Q: What does r2SCAN give for LaCoSi3 (Cmmm)?
A: The formation energy is -0.52 eV/atom.

Q: What does r2SCAN give for Nb4Rh (Fmmm)?
A: The formation energy is -0.15 eV/atom.

Q: What does r2SCAN give for Zr2AlGe (P21/m)?
A: The formation energy is -0.76 eV/atom.

Task: estimate the r²SCAN+U result for Mn2O3F (C2).
Answer: formation energy -2.07 eV/atom

Task: estimate the r2SCAN result for Ba4Pd4Ga (P42/n).
Answer: formation energy -0.56 eV/atom

Q: What does r2SCAN give for Nb3Rh4In (Pmma)?
A: The formation energy is -0.44 eV/atom.

Task: estimate the r2SCAN result for Gd3RhAl3Ge2 (P-62m).
Answer: formation energy -0.90 eV/atom

Q: What does r²SCAN+rVV10 give for Li2Pb3NpSe6 (C2/m)?
A: The formation energy is -1.08 eV/atom.

Task: estimate the r2SCAN result for BaZnAsO (P-3m1).
Answer: formation energy -1.52 eV/atom

Q: What does r²SCAN+U give for LiAcPuO5 (C2/c)?
A: The formation energy is -2.96 eV/atom.

Q: What does r2SCAN give for Ag2NbV2S6 (P-1)?
A: The formation energy is -0.89 eV/atom.

Q: What does r²SCAN+rVV10 give for Sr4N2Cl5 (Immm)?
A: The formation energy is -2.23 eV/atom.

Task: estimate the r²SCAN+rVV10 result for Li3USn2Te6 (C2/m).
Answer: formation energy -0.76 eV/atom

Task: estimate the r2SCAN result for Co2Se3 (R-3c).
Answer: formation energy -0.29 eV/atom

Q: What does r²SCAN+U give for PbVF6 (P-1)?
A: The formation energy is -2.86 eV/atom.

Task: estimate the r2SCAN result for Cs2Al(NO3)5 (P3121).
Answer: formation energy -0.94 eV/atom